Calculated properties

Q: What does r2SCAN+D3(BJ) give for InAl5PAs5 [P3m1]?
A: The average volume per atom is 23.0 Å³/atom.

Q: What does DFT (PBEsol) give for hexagonal AuCoS₂ [P6₃/mmc, no. 194]?
A: The average volume per atom is 16.2 Å³/atom.